Simulation summary

According to RPBE on r2SCAN geometries, a struck C lattice atom in SiC (F-43m, cubic) (184-atom simulation box at 0 K, individual trajectory at recoil energy 29.7 eV, 4 bonded Si neighbours, impulse along [-0.08 -1 -0.75] at 33° to the direction towards one of them, C atom 3.0 Å forward along the recoil axis and 0.5 Å off it) (remark: not checked against measurements) has a max. PE over trajectory frames (perfect lattice taken as zero) of 22.50 eV.
At the DFT-r2SCAN level, a recoiling N atom in AlN (P63mc) (wurtzite structure, bonded to 4 Al, 192-atom cell at 0 K, kicked about 3° off the line of one of its bonds, towards that neighbour, 3° from pointing at a bonded neighbour, 71° from the c axis, on a line that passes 0.1 Å from the Al atom 1.9 Å ahead, one trajectory after a recoil of 39.1 eV) (remark: not checked against measurements) shows a max. PE over trajectory frames (perfect lattice taken as zero) of 28.75 eV.
At the PBEsol on r2SCAN geometries level, a struck O lattice atom in MgO (Fm-3m, cubic) (184-atom simulation box at 0 K, one trajectory at recoil energy 35.7 eV, 6 bonded Mg neighbours, knock-on along [-0.38 0.53 1] at 33° to the direction towards one of them, Mg atom 1.8 Å forward along the recoil axis and 1.1 Å off it) (remark: not checked against measurements) shows a max. PE over trajectory frames (perfect lattice taken as zero) of 26.02 eV.
At the PBEsol on r2SCAN geometries level, a struck Si lattice atom in SiO2 (α-quartz structure, bonded to 4 O, 180-atom cell at 0 K, kicked about 3° off the line of one of its bonds, away from that neighbour, 66° from pointing at a bonded neighbour, 68° from the c axis, on a line that passes 1.4 Å from the Si atom 4.7 Å ahead, one trajectory after a recoil of 39.1 eV) (remark: not checked against measurements) shows a max. PE over trajectory frames (perfect lattice taken as zero) of 29.91 eV.
According to PBEsol on r2SCAN geometries, a struck As lattice atom in GaAs (F-43m, cubic) (144-atom simulation box at 0 K, one trajectory at recoil energy 14.3 eV, 4 bonded Ga neighbours, knock-on along [1 0.08 0.09] at 55° to the direction towards one of them, Ga atom 4.5 Å forward along the recoil axis and 1.5 Å off it) (remark: not checked against measurements) has a max. PE over trajectory frames (perfect lattice taken as zero) of 10.93 eV.
At the HSE06 on r2SCAN geometries level, a struck N lattice atom in Si3N4 (β-Si3N4 lattice, site on a triad axis, 3-fold coordinated by Si, cell size 182 atoms, temperature 0 K, recoil misaligned from [-1010] by ca. 3° and aimed 50° off a bonded neighbour, Si atom at a lateral offset of 1.3 Å and a forward distance of 1.1 Å, one event with 14.3 eV transferred to the struck atom) (remark: not checked against measurements) shows a max. PE over trajectory frames (perfect lattice taken as zero) of 12.44 eV.
At the DFT-r2SCAN level, a struck O lattice atom in HfO2 (monoclinic baddeleyite lattice (a < b < c, β = 99°), single 20.6 eV recoil of an atom with 4-fold Hf coordination, simulation box of 192 atoms at 0 K, initial velocity roughly 3° from [-100] and 43° from the vector to a bonded neighbor, along a line passing 1.2 Å from the O atom 2.2 Å in front) (remark: not checked against measurements; may be off, as a trajectory didn't conserve energy well) shows a max. PE over trajectory frames (perfect lattice taken as zero) of 14.52 eV.
According to PBEsol on r2SCAN geometries, a struck C lattice atom in C (Fd-3m, cubic) (PKA bonded to 4 C, 184-atom supercell, T = 0 K, recoil about 3° off [-1-1-1] and 69° from the direction to a bonded neighbor, impact parameter 0.2 Å with the C atom 4.6 Å ahead, single trajectory at a PKA energy of 32.6 eV) (remark: not checked against measurements) has a max. PE over trajectory frames (perfect lattice taken as zero) of 26.42 eV.
According to r2SCAN molecular dynamics, a struck Ge lattice atom in Ge (Fd-3m, cubic) (144-atom simulation box at 0 K, one trajectory at recoil energy 20.6 eV, 4 bonded Ge neighbours, knock-on along [-1 0.19 0] at 47° to the direction towards one of them, Ge atom 4.5 Å forward along the recoil axis and 1.5 Å off it) has an excess potential energy over the defect-free crystal at t = 663.52 fs of 11.04 eV.
According to r2SCAN molecular dynamics, a struck Al lattice atom in Al2O3 (corundum structure, PKA coordinated by 6 O, 190-atom supercell, T = 0 K, recoil direction about 3° from [10-10] and 37° from the direction to a bonded neighbor, impact parameter 0.6 Å with the Al atom 2.7 Å ahead, single trajectory at a PKA energy of 88.7 eV) has an excess potential energy over the defect-free crystal at t = 36.94 fs of 47.03 eV, an excess potential energy over the defect-free crystal at t = 55.06 fs of 58.09 eV, an excess potential energy over the defect-free crystal at t = 80.71 fs of 44.65 eV, an excess potential energy over the defect-free crystal at t = 120.88 fs of 38.99 eV, an excess potential energy over the defect-free crystal at t = 183.01 fs of 34.50 eV and an excess potential energy over the defect-free crystal at t = 272.68 fs of 26.66 eV.
According to PBEsol on r2SCAN geometries, a struck Si lattice atom in Si (Fd-3m, cubic) (PKA bonded to 4 Si, 144-atom supercell, T = 0 K, recoil about 3° off [111] and 3° from the direction to a bonded neighbor, impact parameter 0.1 Å with the Si atom 2.4 Å ahead, single trajectory at a PKA energy of 13.1 eV) (remark: not checked against measurements) has a max. PE over trajectory frames (perfect lattice taken as zero) of 9.12 eV.
According to DFT-r2SCAN, a struck O lattice atom in Si2N2O (sinoite structure, c < b < a, PKA bonded to 2 Si, 200-atom supercell, 0 K, recoil away from a neighbor about 3° off their bond axis, 29° from the direction to a bonded neighbor, 99° from the c axis, impact parameter 0.5 Å with the N atom 2.7 Å ahead, single trajectory, PKA energy 20.6 eV) (remark: not checked against measurements) has a max. PE over trajectory frames (perfect lattice taken as zero) of 16.77 eV.
According to r2SCAN molecular dynamics, a struck Si lattice atom in SiGe (F-43m, cubic) (144-atom simulation box at 0 K, one trajectory at recoil energy 20.6 eV, 4 bonded Ge neighbours, knock-on along [-1 -0.72 0.65] at 11° to the direction towards one of them, Ge atom 2.4 Å forward along the recoil axis and 0.5 Å off it) has an excess potential energy over the defect-free crystal at t = 36.88 fs of 6.88 eV, an excess potential energy over the defect-free crystal at t = 56.29 fs of 10.35 eV, an excess potential energy over the defect-free crystal at t = 82.65 fs of 12.83 eV, an excess potential energy over the defect-free crystal at t = 123.21 fs of 15.50 eV, an excess potential energy over the defect-free crystal at t = 186.91 fs of 14.33 eV and an excess potential energy over the defect-free crystal at t = 279.3 fs of 13.79 eV.
At the RPBE on r2SCAN geometries level, a struck S lattice atom in WS2 (2H polytype, bonded to 3 W, 150-atom cell at 0 K, at r2SCAN+rVV10's lattice, kicked about 3° off the line of one of its bonds, towards that neighbour, 3° from pointing at a bonded neighbour, 47° from the c axis, on a line that passes 0.1 Å from the W atom 2.4 Å ahead, one trajectory after a recoil of 17.2 eV) (remark: not checked against measurements) shows a max. PE over trajectory frames (perfect lattice taken as zero) of 15.19 eV.
According to r2SCAN molecular dynamics, a struck S lattice atom in MoS2 (2H structure, 3-fold Mo coordination, 150 atoms per simulation cell, 0 K, r2SCAN+rVV10 lattice, initial velocity ≈3° from [000-1] and 128° from one of the atom's outgoing bond vectors, along a line missing the Mo 4.7 Å ahead by 0.2 Å, single 8.29 eV recoil event) has an excess potential energy over the defect-free crystal at t = 4.52 fs of 0.62 eV, an excess potential energy over the defect-free crystal at t = 6.17 fs of 1.04 eV, an excess potential energy over the defect-free crystal at t = 7.87 fs of 1.51 eV, an excess potential energy over the defect-free crystal at t = 11.47 fs of 2.54 eV, an excess potential energy over the defect-free crystal at t = 17.52 fs of 4.13 eV and an excess potential energy over the defect-free crystal at t = 27.79 fs of 6.17 eV.